Simulation summary

compound & space group & theory & result \\
\hline
Ti$_2$Cu$_2$Nd$_2$Ba$_2$O$_{11}$ & P4/mmm, tetragonal & r2SCAN+U & Bader partial charge averaged over Ba sites 1.58 e; Bader partial charge averaged over Nd sites 2.22 e; Bader partial charge averaged over Cu sites 1.10 e; Bader partial charge averaged over Ti sites 2.37 e; Bader partial charge averaged over O sites -1.32 e \\
BiEuRa$_2$O$_6$ & R$\bar{3}$, rhombohedral & r2SCAN shifted to the HSE06 gap & zero-frequency electronic refractive index 1.98; electronic dielectric constant 3.91; refractive index at 589 nm 2.02; zero-frequency electronic birefringence Δn(0) 0.024; optical anisotropy Δn (589 nm) 0.035; V$_d$ 29 \\
ScHfGa6 & P4/mmm & r²SCAN & number of electrons in occupied 3d states per Sc atom 2.1; Sc 3d-band center vs. E$_F$ (occupied states) -2.49 eV; number of electrons in occupied 5d states per Hf atom 3.3; Hf 5d-band center vs. E$_F$ (occupied states) -3.09 eV; number of electrons in occupied 4s states per Ga atom 1.1; Ga 4s-band center vs. E$_F$ (occupied states) -6.70 eV \\
NbTa$_2$C$_3$ & Immm, orthorhombic & r²SCAN & G 227 GPa; elastic modulus (E) 555 GPa; transverse contraction ratio 0.22; calculated density 12.2 g/cm3; inverse volume compressibility 331 GPa; universal elastic anisotropy index 0.26 \\
CuLaS$_2$ & Pnma, orthorhombic & r²SCAN & computed band gap 1.9 eV \\
BaHfS3 & C2/m & r2SCAN+rVV10 & bandgap pressure coefficient α$_P$ -97.2 meV/GPa; computed ∂E$_g$/∂(ln V) 4.40 eV; computed direct-gap volume deformation potential a$_V$ 4.76 eV; inverse volume compressibility 45.3 GPa \\
In$_2$TbRbI$_6$ & R3, rhombohedral & r2SCAN+rVV10 & number of electrons in occupied 5p states per I atom 5.4; centre of gravity of the occupied I 5p states with respect to the top of the valence band -2.18 eV \\
Al$_2$Ga$_2$Ba & P4/nmm, tetragonal & r²SCAN & absorption cross section per particle volume (C$_{abs}$/V) for a small sphere immersed in water, 400 to 700 nm 9.9 μm²/μm³; absorption cross section per particle volume (C$_{abs}$/V) for a small sphere immersed in water, 700 to 1350 nm 4.9 μm²/μm³ \\
C$_{11}$H$_{18}$BNO$_5$ & P2$_1$, monoclinic & r2SCAN+rVV10 & Bader partial charge averaged over C sites 0.12 e; Bader partial charge averaged over H sites 0.23 e; Bader partial charge averaged over B sites 2.30 e; Bader partial charge averaged over O sites -1.35 e; Bader partial charge averaged over N sites -1.10 e \\
CaLaCuAl7 & P4mm & r²SCAN & formation enthalpy -0.4 eV atom⁻¹ \\
MnTeI & Pmmn, orthorhombic & r2SCAN+rVV10 & formation enthalpy -0.5 eV atom⁻¹ \\
CoPt5P & P4/mmm & r²SCAN & computed band gap including spin-orbit coupling 0.00 eV \\
GaAgBa & P2$_1$3, cubic & r²SCAN & optical reflectivity R at 450 nm 51 %; optical reflectivity R at 550 nm 57 %; optical reflectivity R at 633 nm 56 %; optical reflectivity R at 650 nm 55 % \\
NpHgCsTe$_3$ & Cmcm, orthorhombic & r2SCAN+rVV10 & hole effective mass along the c axis 0.27 m_e; effective mass of holes in the a direction 0.76 m_e; b-axis hole effective mass 4.6 m_e \\
IrCo$_3$ & P6$_3$/mmc, hexagonal & r²SCAN & unscreened intraband plasma energy 5.56 eV; lowest of the three principal unscreened plasma energies 5.20 eV; Q$_{LSP}$ (−ε′/ε″) at 633 nm 0.09; absorptance averaged over the solar spectrum in the opaque limit 33 %; T$_{lum}$ (film thickness 10 nm) 10 %; average interband dielectric loss factor ε″ over the 800–2500 nm band 35 \\
Ga$_2$VTi$_8$ & Immm, orthorhombic & r²SCAN & magnetic moment 0.0 Bohr magnetons per atom \\
V$_9$O$_{25}$P & I$\bar{4}$, tetragonal & r2SCAN+SOC & r2SCAN E$_g$ w/ SOC 1.04 eV \\
CrCuK$_2$S$_4$ & Fddd, orthorhombic & r2SCAN+rVV10 & principal EFG component V$_{zz}$ at the S site -5.29 ×10²¹ V/m²; quadrupole asymmetry parameter for sulfur 0.22; size of the S NMR quadrupolar coupling C$_Q$ 8.87 MHz; max. NQR freq. (S) 4.47 MHz \\
Ga$_4$TeSe$_3$ & P6$_3$mc, hexagonal & r2SCAN+rVV10 shifted to the HSE06 gap & computed onset–gap separation (E$_{onset}$ − E$_{gap}$) 0.17 eV; E$_{onset}$ (direct absorption, α = 10/μm) 3.34 eV; optical absorption coefficient for vertical transitions at a wavelength of 589 nm 1.6 per μm; maximum theoretical PV efficiency for a 0.5-micrometer-thick absorber (direct absorption only) 24.2 % \\
La3Ir7Ga2 & R-3m & r²SCAN & plasma frequency ω$_p$ 1.93 eV; r.m.s. Fermi speed 2.14 ×10⁵ m/s; λ × ρ$_0$ 31.2 ×10⁻¹⁶ Ω m²; ω$_p$,min 1.89 eV; ω$_p$,max 1.95 eV; ρ$_{0λ}$ along the best axis 31.1 ×10⁻¹⁶ Ω m² \\
Sr3Ag3Ga8 & Immm & r²SCAN & stiffness coefficient c$_{11}$ 117 GPa; stiffness coefficient c$_{12}$ 45.3 GPa; stiffness coefficient c$_{13}$ 29.8 GPa; stiffness coefficient c$_{22}$ 87.3 GPa; stiffness coefficient c$_{23}$ 45.2 GPa; stiffness coefficient c$_{33}$ 99.8 GPa \\
Sc$_2$CaS$_4$ & Fd$\bar{3}$m, cubic & r2SCAN shifted to the HSE06 gap & zero-frequency electronic refractive index 2.30; electronic dielectric constant 5.31; refractive index at 589 nm 2.44; V$_d$ 12; E$_{onset}$ (direct absorption, α = 1/μm) 3.24 eV; computed onset–gap separation (E$_{onset}$ − E$_{gap}$) 0.18 eV \\
Rh$_3$MnAs$_4$ & Pm, monoclinic & r²SCAN & d$_{NN}$(Rh–As) 2.43 Å; d$_{NN}$(Mn–As) 2.45 Å \\
Sc3Ni7Si4 & C2/m & r²SCAN & Bader partial charge averaged over Sc sites 1.60 e; Bader partial charge averaged over Ni sites -0.58 e; Bader partial charge averaged over Si sites -0.19 e \\